| Formula | Space group | Functional | Remark | Excess enthalpy over a mechanical mixture of Pmm2 In2GaBSb4 and Pmm2 In2GaBP4 [meV per atom] |
|---|---|---|---|---|
| orthorhombic In2GaBSb3P | Pmm2 | optB88-vdW | doubtful: it includes the strain energy of another functional's geometry | 12.67 |